First-principles data

Task: estimate the HSE06+D3(BJ) result for a near-interface sulfur vacancy in the hBN/monolayer MoS<sub>2</sub> heterostructure (1.5 Å into the monolayer MoS2 from interface 1) (remark: one site in one model; shallow levels aren't counted; the defect moves or rebonds away from this site; includes a wider rearrangement of the stack; a broken-symmetry spin state).
Answer: lowest-energy charge state when the Fermi level lies at the monolayer MoS<sub>2</sub> valence-band edge 1 e and stable charge state with the Fermi level at the conduction band minimum of monolayer MoS<sub>2</sub> -1 e

Q: What does TASK give for V_S + F near the interface of amorphous Al<sub>2</sub>O<sub>3</sub> on single-layer MoS<sub>2</sub> (1.5 Å into the monolayer MoS2 from interface 1) (remark: one site in one model; shallow levels aren't counted)?
A: The lowest-energy charge state when the Fermi level lies at the monolayer MoS<sub>2</sub> valence-band edge is 1 e and the stable charge state with the Fermi level at the conduction band minimum of monolayer MoS<sub>2</sub> is 0.00 e.